{"compound": "Pt_6 on hydroxylated m-HfO2(-111) (2.3 terminal and 2.3 bridging OH groups per nm²)", "system": "lowest heaped or upright form", "method": "r2SCAN+rVV10", "r_min(Pt-Pt) within the cluster [Å]": 2.43, "shortest bond length to surface O [Å]": 2.10, "Bader charge transfer from the cluster to the support (positive when the cluster loses electrons) [e]": -0.22, "total Hirshfeld spin moment of the cluster [μB]": 0.0, "cluster adhesion energy referenced to the unrelaxed gas-phase cluster in its supported shape (positive means bound) [eV]": 7.72}
{"compound": "pristine tungsten (110) substrate", "system": "surface W atom (bonded to 10 W, and to B of the adsorbate; level with the adsorbate-free surface's top heavy atom) beside the adsorbed product of the step BCl3 → BCl2* + Cl*, coverage 0.88 per nm²", "method": "r2SCAN on r2SCAN+rVV10 geometries", "remark": "the product may have lower forms", "ground-state partial charge on W from Bader analysis [e]": 0.15, "Bader charge on core-ionised W, counting the hole's positive charge [e]": -0.48}